Calculated properties

| compound | space group | case | functional | remark | result |
|---|---|---|---|---|---|
| UVC$_2$ | Pnma, #62 | (1 0 0)-oriented surface, thickness t = 11.0 Å | DFT (PBEsol) | doubtful: differences from other cells or methods may come from unequal k-meshes, smearings or other settings | largest spin moment on one atom 1.317 μB |
| Ti$_3$Mo$_3$Ge$_2$Si | P$\bar{6}$2m, #189 | (10$\bar{1}$0)-oriented surface, thickness t = 6.0 Å | DFT-LDA | - | work function 4.44 eV |
| Rb$_2$NiBr$_4$Cl$_2$ | I4/mmm, #139 | (1 0 1)-oriented surface, thickness t = 11.6 Å | DFT (PBEsol) | - | surface energy 0.09 J/m² |
| In$_2$STe$_2$ | Imm2, #44 | (1 0 0)-oriented surface, thickness t = 8.7 Å | vdW-DF-cx | - | computed band gap 1.41 eV |